First-principles data

Task: estimate the ωB97M-V//ωB97X-D3(BJ) result for the gas-phase EI fragmentation pathway TeO2Br2 + e⁻ → TeO2Br + Br⁺ + 2e⁻ (remark: not checked against measurements).
Answer: thermochemical threshold at 0 K 13.33 eV

Q: What does B2GP-PLYP-D3(BJ)//ωB97X-D3(BJ) give for the gas-phase dissociative ionization e⁻ + Mo(cod)(CO)3 → Mo(cod)(CO)2⁺ + CO + 2 e⁻ (cod: 1,5-cyclooctadiene) (remark: not checked against measurements)?
A: The thermochemical threshold at 0 K is 8.60 eV.

Q: What does PBE0-D3(BJ)//ωB97X-D3(BJ) give for Al(NH2)(g) + e⁻ → Al(g) + NH2⁻(g) (remark: not checked against measurements)?
A: The thermochemical threshold at 0 K is 3.67 eV.

Q: What does PBE0-D3(BJ)//ωB97X-D3(BJ) give for the gas-phase EI fragmentation pathway TiCl3 + e⁻ → TiCl2 + Cl⁺ + 2e⁻ (remark: not checked against measurements)?
A: The thermochemical threshold at 0 K is 17.44 eV.

Q: What does r2SCAN-D4//ωB97X-D3(BJ) give for the gas-phase dissociative electron attachment e⁻ + NiOF → NiO + F⁻ (remark: not checked against measurements; the double hybrid and the other functionals disagree)?
A: The thermochemical threshold at 0 K is 1.43 eV.

Task: estimate the B2GP-PLYP-D3(BJ)//ωB97X-D3(BJ) result for the gas-phase dissociative ionization e⁻ + CH2Ph → Ph⁺ + CH2 + 2 e⁻ (parent molecule: benzyl radical) (remark: not checked against measurements; spin-contaminated).
Answer: thermochemical threshold at 0 K 13.29 eV

Q: What does r2SCAN-D4//ωB97X-D3(BJ) give for the gas-phase dissociative ionization e⁻ + Mo(NtBu)(NMe2)2 → Mo(NMe2)2 + NtBu⁺ (rearranged) + 2 e⁻ (remark: not checked against measurements; a ground state's spin is unsure)?
A: The thermochemical threshold at 0 K is 10.34 eV.

Task: estimate the ωB97M-V//ωB97X-D3(BJ) result for the gas-phase dissociative ionization e⁻ + MoCl3(OiPr) → MoCl2(OiPr)⁺ + Cl + 2 e⁻ (remark: not checked against measurements).
Answer: thermochemical threshold at 0 K 11.19 eV

Task: estimate the CCSD(T)//ωB97X-D3(BJ) result for F-atom loss on electron ionization of gaseous InF3(CO) (products: InF2(CO)⁺ + F + 2 e⁻) (remark: not checked against measurements).
Answer: thermochemical threshold at 0 K 12.92 eV

Task: estimate the PBE0-D3(BJ)//ωB97X-D3(BJ) result for the gas-phase dissociative ionization e⁻ + IrH2Cl2 → IrH2Cl + Cl⁺ + 2 e⁻ (remark: not checked against measurements).
Answer: thermochemical threshold at 0 K 16.50 eV

Q: What does B2GP-PLYP-D3(BJ)//ωB97X-D3(BJ) give for the gas-phase dissociative electron attachment e⁻ + BCl(OiPr) → B(OiPr) + Cl⁻ (remark: not checked against measurements)?
A: The thermochemical threshold at 0 K is -0.34 eV.

Task: estimate the PBE0-D3(BJ)//ωB97X-D3(BJ) result for the H⁺ + HOPO2OH⁻ ion-pair channel of gas-phase H3PO4 under electron impact (parent molecule: phosphoric acid) (remark: not checked against measurements).
Answer: thermochemical threshold at 0 K 14.27 eV

Q: What does ωB97M-V//ωB97X-D3(BJ) give for the gas-phase dissociative ionization e⁻ + GeCl3(OSiMe3) → GeCl3 + OSiMe3⁺ (rearranged) + 2 e⁻ (remark: not checked against measurements)?
A: The thermochemical threshold at 0 K is 10.34 eV.

Q: What does r2SCAN-D4//ωB97X-D3(BJ) give for the reaction HfF4(NH3)(g) + e⁻ → HfF4(g) + NH3⁺(g) + 2e⁻ (remark: not checked against measurements)?
A: The thermochemical threshold at 0 K is 10.94 eV.

Task: estimate the ωB97M-V//ωB97X-D3(BJ) result for the O-loss channel forming SeOF2⁻ in DEA to gaseous SeO2F2 (remark: not checked against measurements; unsure, as CCSD(T) disagrees).
Answer: thermochemical threshold at 0 K 0.03 eV

Q: What does B2GP-PLYP-D3(BJ)//ωB97X-D3(BJ) give for dissociative electron attachment to gas-phase PH2(SH) yielding H⁻ and PH(SH) (remark: not checked against measurements)?
A: The thermochemical threshold at 0 K is 2.58 eV.

Q: What does PBE0-D3(BJ)//ωB97X-D3(BJ) give for the gas-phase dissociative electron attachment e⁻ + PhNHMe → C6H6N⁻ (SMILES [NH]c1ccccc1) + CH3 (parent molecule: N-methylaniline) (remark: not checked against measurements)?
A: The thermochemical threshold at 0 K is 1.54 eV.

Q: What does B2GP-PLYP-D3(BJ)//ωB97X-D3(BJ) give for the gas-phase ion-pair formation e⁻ + Re(OMe) → Re⁺ + OCH3⁻ + e⁻ (remark: not checked against measurements)?
A: The thermochemical threshold at 0 K is 9.22 eV.

Task: estimate the r2SCAN-D4//ωB97X-D3(BJ) result for ion-pair production in the gas phase (e + TaCl4(OH) → TaCl4⁺ + OH⁻ + e) (remark: not checked against measurements).
Answer: thermochemical threshold at 0 K 9.82 eV

Task: estimate the r2SCAN-D4//ωB97X-D3(BJ) result for dissociative electron attachment to gas-phase SiCl2(OH2) yielding Cl⁻ and SiCl(OH2) (remark: not checked against measurements).
Answer: thermochemical threshold at 0 K 0.85 eV

Q: What does CCSD(T)//ωB97X-D3(BJ) give for the gas-phase dissociative electron attachment e⁻ + TiF3(NH3) → TiF3⁻ + NH3 (remark: not checked against measurements; spin-contaminated)?
A: The thermochemical threshold at 0 K is 0.08 eV.

Task: estimate the B2GP-PLYP-D3(BJ)//ωB97X-D3(BJ) result for the gas-phase dissociative ionization e⁻ + BMe2(O2CH) → BMe(O2CH) + CH3⁺ + 2 e⁻ (remark: not checked against measurements).
Answer: thermochemical threshold at 0 K 13.14 eV

Q: What does B2GP-PLYP-D3(BJ)//ωB97X-D3(BJ) give for the gas-phase dissociative electron attachment e⁻ + HfF(OH)3 → HfF(OH)2⁻ + OH (remark: not checked against measurements)?
A: The thermochemical threshold at 0 K is 5.02 eV.

Q: What does PBE0-D3(BJ)//ωB97X-D3(BJ) give for the gas-phase dissociative electron attachment e⁻ + PCl2Br → PCl2 + Br⁻ (remark: not checked against measurements)?
A: The thermochemical threshold at 0 K is -0.65 eV.

Q: What does B2GP-PLYP-D3(BJ)//ωB97X-D3(BJ) give for the F-loss channel forming CHClBr⁻ in DEA to gaseous CHFClBr (remark: not checked against measurements)?
A: The thermochemical threshold at 0 K is 3.06 eV.

Task: estimate the PBE0-D3(BJ)//ωB97X-D3(BJ) result for the gas-phase dissociative ionization e⁻ + PEt3 → PEt2⁺ + C2H5 + 2 e⁻ (remark: not checked against measurements).
Answer: thermochemical threshold at 0 K 10.26 eV

Q: What does CCSD(T)//ωB97X-D3(BJ) give for the gas-phase dissociative ionization e⁻ + SbEt2 → SbEt⁺ + C2H5 + 2 e⁻ (remark: not checked against measurements)?
A: The thermochemical threshold at 0 K is 9.93 eV.

Task: estimate the CCSD(T)//ωB97X-D3(BJ) result for the gas-phase EI fragmentation pathway GaCl(NH2)2 + e⁻ → Ga(NH2)2 + Cl⁺ + 2e⁻ (remark: not checked against measurements).
Answer: thermochemical threshold at 0 K 17.49 eV

Task: estimate the r2SCAN-D4//ωB97X-D3(BJ) result for the gas-phase dissociative ionization e⁻ + Sn(acac) → Sn⁺ + acac + 2 e⁻ (acac: acetylacetonato) (remark: not checked against measurements).
Answer: thermochemical threshold at 0 K 10.87 eV

Task: estimate the PBE0-D3(BJ)//ωB97X-D3(BJ) result for the Cl-loss channel forming SiH2F⁻ in DEA to gaseous SiH2FCl (remark: not checked against measurements).
Answer: thermochemical threshold at 0 K 3.41 eV

Task: estimate the ωB97M-V//ωB97X-D3(BJ) result for dissociative electron attachment to gas-phase TaCl4(NSi2H6) yielding Cl⁻ and TaCl3(NSi2H6) (remark: not checked against measurements).
Answer: thermochemical threshold at 0 K 0.24 eV

Q: What does PBE0-D3(BJ)//ωB97X-D3(BJ) give for the gas-phase dissociative electron attachment e⁻ + InMe(nPr) → In(nPr) + CH3⁻ (remark: not checked against measurements)?
A: The thermochemical threshold at 0 K is 1.25 eV.